DFT results

At the r2SCAN level, WTiSiGe₃ (space group Cm) shows a density of 8.807 g/cm³, a mean distance to the nearest neighbour of 2.663 Å, a lattice constant a of 8.895 Å, a lattice constant b of 3.287 Å, a lattice constant c of 6.644 Å and a β of the conventional cell of 112.0 °. At the LDA level, TiAuGa (space group F4̄3m) (with the lattice vectors of HfAuGa) shows a calculated smallest direct gap of 0.809 eV.